Computed values

| formula | system | functional | remark | result |
|---|---|---|---|---|
| a 6-atom Ta cluster on bare RuAl(110) | lowest form found, unreacted with the surface | PBEsol | the same calculation in r2SCAN+rVV10 missed its lab check | energy per atom to break the cluster up completely into isolated adatoms on the surface -0.03 eV; detachment energy of one atom to an isolated adatom -0.03 eV; energy per metal atom referenced to the bulk phase of the metal 0.71 eV; E_b = (E_slab + n E_atom − E_cluster/slab)/n 8.22 eV; fragmentation energy, N → 4 + 2 atoms, both fragments adsorbed 0.79 eV; fragmentation energy, N → 3 + 3 atoms, both fragments adsorbed 0.71 eV |
| shorted capacitor of polar (Pca21) Hf0.5Zr0.5O2 (001) on Ti-ended TiN(111) and under RuAl(110) | 8 cation planes thick, ordered alloy, rock-salt TiN and CsCl-type RuAl strained to fit the film, abrupt single-domain model, polarization counted from cubic fluorite, polarized away from the top interface, at the interface that the polarization points away from | r²SCAN+rVV10 | not checked against measurements; the film became distorted at an interface | density of atomic contacts across the interface between film-side O and electrode-side Al 7.6 per nm²; shortest contact distance between film O and electrode Al atoms 1.83 Å; interatomic distance averaged over O(film)···Al(electrode) contacts 1.87 Å; density of atomic contacts across the interface between film-side O and electrode-side Ru 11.4 per nm²; shortest contact distance between film O and electrode Ru atoms 2.13 Å; interatomic distance averaged over O(film)···Ru(electrode) contacts 2.23 Å |